## Mg2Pt2In (P4/mbm)
r2SCAN meta-GGA results
Pt 5d PDOS at E_F (states/eV/Pt atom): 0.14
In 5s PDOS at E_F (states/eV/In atom): 0.058
In 5p PDOS at E_F (states/eV/In atom): 0.39

## Sc4IrCu3 (R-3m)
r2SCAN meta-GGA results
Sc 3d PDOS at E_F (states/eV/Sc atom): 0.80
Ir 5d PDOS at E_F (states/eV/Ir atom): 0.23
Cu 3d PDOS at E_F (states/eV/Cu atom): 0.14

## Ca5PdPt2 (I4/mcm)
r2SCAN meta-GGA results
Ca 3d PDOS at E_F (states/eV/Ca atom): 0.26
Pd 4d PDOS at E_F (states/eV/Pd atom): 0.068
Pt 5d PDOS at E_F (states/eV/Pt atom): 0.11

## VPd3 (I4/mmm)
r2SCAN meta-GGA results
V 3d PDOS at E_F (states/eV/V atom): 2.31
Pd 4d PDOS at E_F (states/eV/Pd atom): 0.42

## LaPd2Au3 (P6/mmm)
r2SCAN meta-GGA results
La 5d PDOS at E_F (states/eV/La atom): 0.43
La 4f PDOS at E_F (states/eV/La atom): 0.056
Pd 4d PDOS at E_F (states/eV/Pd atom): 0.087
Au 5d PDOS at E_F (states/eV/Au atom): 0.054

## Sc6MoSb2 (P-62m)
r2SCAN meta-GGA results
Sc 3d PDOS at E_F (states/eV/Sc atom): 0.50
Mo 4d PDOS at E_F (states/eV/Mo atom): 0.075
Sb 5s PDOS at E_F (states/eV/Sb atom): 0.008
Sb 5p PDOS at E_F (states/eV/Sb atom): 0.052

## La3In3AlGe2 (P-62m)
r2SCAN meta-GGA results
Ge 4p PDOS at E_F (states/eV/Ge atom): 0.13

## FePd (Pmma)
r2SCAN meta-GGA results
Fe 3d PDOS at E_F (states/eV/Fe atom): 0.78
Pd 4d PDOS at E_F (states/eV/Pd atom): 0.18